DFT results

r2SCAN gives Ca2AuBi (Fm-3m) (-0.75% biaxial strain in the (001) plane) a lowest ω_opt(Γ) (< 0 if imaginary) of 35.76 1/cm. SevenNet-0 (machine-learned potential) predicts that Ba5MgS6 (C2/m) has a lowest ω_opt(Γ) (< 0 if imaginary) of -116.5 1/cm. SevenNet-l3i5 (machine-learned potential) gives TiSn2O6 (No. 162) (on the lattice of ZrSn2O6) a lowest ω_opt(Γ) (< 0 if imaginary) of -124.7 1/cm. PBEsol gives AuInSn (No. 46) a lowest ω_opt(Γ) (< 0 if imaginary) of 20.22 1/cm. MACE-MPA-0 (machine-learned potential) predicts that ZrTiW2N2 (No. 38) has a lowest ω_opt(Γ) (< 0 if imaginary) of -36.18 1/cm. r2SCAN gives BaZrN2 (No. 129) (at 12 GPa) a lowest ω_opt(Γ) (< 0 if imaginary) of 87.26 1/cm, an average ε_∞ of 7.074 and a direction-averaged n(0) of 2.660. r2SCAN predicts that ordered Si0.5Ge0.5 (No. 38) (+3% shear strain between [100] and [001]) has a lowest ω_opt(Γ) (< 0 if imaginary) of 75.76 1/cm. PET-OMAD-S+D3(BJ) (machine-learned potential) predicts that SO2 (Aea2) (at 3 GPa) has a lowest ω_opt(Γ) (< 0 if imaginary) of 79.37 1/cm. r2SCAN predicts that Hf2TiTe3H6 (No. 8) has a lowest ω_opt(Γ) (< 0 if imaginary) of -88.06 1/cm. PET-OMat-S (machine-learned potential) gives Cr3Si-type Mo3Sn a lowest ω_opt(Γ) (< 0 if imaginary) of 107.2 1/cm. SevenNet-0 (machine-learned potential) gives LaYCu4 (No. 216) a lowest ω_opt(Γ) (< 0 if imaginary) of 74.24 1/cm. PBEsol predicts that Ti2PdZn (I4/mmm) has a lowest ω_opt(Γ) (< 0 if imaginary) of 133.1 1/cm, an e-ph resistivity at 300 K (I ∥ ab) of 21.92 μΩ·cm, a phonon-limited resistivity along the c axis at 300 K of 27.73 μΩ·cm, a dimensionless electron–phonon coupling λ_el-ph of 0.655 and an electron mean free path λ (300 K) of 3.065 nm. PET-OMat-S (machine-learned potential) gives FePtNi (No. 107) a lowest ω_opt(Γ) (< 0 if imaginary) of 125.4 1/cm. r2SCAN+D3(BJ) predicts that TeSe3O8 (No. 40) (-1% uniaxial strain along [010]) has a lowest ω_opt(Γ) (< 0 if imaginary) of 33.52 1/cm. MACE-MPA-0 (machine-learned potential) gives La2NiGa (No. 160) (remark: doubtful: it relaxed to a cell whose proportions differ from the given one's by over 8%) a lowest ω_opt(Γ) (< 0 if imaginary) of 81.13 1/cm. r2SCAN predicts that Nb4N5 (I4/m) (+0.8% biaxial strain in the (001) plane) has a lowest ω_opt(Γ) (< 0 if imaginary) of 113.0 1/cm. HSE06 gives Na2Pd3O4 (Immm) a lowest ω_opt(Γ) (< 0 if imaginary) of 74.46 1/cm. PBEsol gives Al2Se5 (No. 87) (-0.5% biaxial strain in the (001) plane) a lowest ω_opt(Γ) (< 0 if imaginary) of 99.16 1/cm, an average ε_∞ of 10.42, a direction-averaged n(0) of 3.228 and a birefringence Δn (n_e − n_o) of -0.826. PET-OMat-S (machine-learned potential) predicts that NiAs-type AuSn (+1% uniaxial strain along [11-20], other dimensions held) has a lowest ω_opt(Γ) (< 0 if imaginary) of 41.34 1/cm. r2SCAN gives BeMg4Se5 (No. 82) a lowest ω_opt(Γ) (< 0 if imaginary) of 92.02 1/cm, an average ε_∞ of 4.517, a direction-averaged n(0) of 2.125 and a birefringence Δn (n_e − n_o) of 0.002. r2SCAN predicts that CuAl2-type Ta2Ni has a lowest ω_opt(Γ) (< 0 if imaginary) of 80.48 1/cm. PET-MAD-S 1.6 (machine-learned potential) gives NaLiAgP (No. 216) a lowest ω_opt(Γ) (< 0 if imaginary) of 118.5 1/cm. LDA predicts that CaAl2S4 (No. 166) has a lowest ω_opt(Γ) (< 0 if imaginary) of 57.16 1/cm. PBEsol predicts that WTiSiGe (Pmm2) has a lowest ω_opt(Γ) (< 0 if imaginary) of 92.41 1/cm, a dimensionless electron–phonon coupling λ_el-ph of 0.367 and an electron mean free path λ (300 K) of 6.377 nm.